DFT results

With PBEsol with spin–orbit coupling, we obtain for NaCl-type InTe a median phonon energy weighted by contribution to the resistivity at 77 K of 8.7 meV. Calculations on FeB-type ThSi with r2SCAN yield a median phonon energy weighted by contribution to the resistivity at 77 K of 10 meV. With r2SCAN, we obtain for SrRuB (P4/nmm) a median phonon energy weighted by contribution to the resistivity at 77 K of 12 meV. Calculations on La<sub>5</sub>BiTe<sub>4</sub> (I4/mmm) with PBEsol with spin–orbit coupling yield a median phonon energy weighted by contribution to the resistivity at 77 K of 9.6 meV. Calculations on CrB-type HfNi with r2SCAN yield a median phonon energy weighted by contribution to the resistivity at 77 K of 10 meV. With PBEsol with spin–orbit coupling, we obtain for HfAsS (Immm) a median phonon energy weighted by contribution to the resistivity at 77 K of 14 meV. With r2SCAN, we obtain for FeSi-type PtAl a median phonon energy weighted by contribution to the resistivity at 77 K of 12 meV. With PBEsol with spin–orbit coupling, we obtain for HfTa<sub>2</sub> (P6<sub>3</sub>/mmc) a median phonon energy weighted by contribution to the resistivity at 77 K of 11 meV. With r2SCAN, we obtain for beta-LiSn (I4<sub>1</sub>/amd) a median phonon energy weighted by contribution to the resistivity at 77 K of 8.8 meV. With r2SCAN, we obtain for Cu2Al3 (P-3m1) a median phonon energy weighted by contribution to the resistivity at 77 K of 16 meV. Calculations on DyMg3 (Fm-3m) with r2SCAN yield a median phonon energy weighted by contribution to the resistivity at 77 K of 8.0 meV. With r2SCAN, we obtain for BiPtTe (P2<sub>1</sub>3) a median phonon energy weighted by contribution to the resistivity at 77 K of 8.1 meV.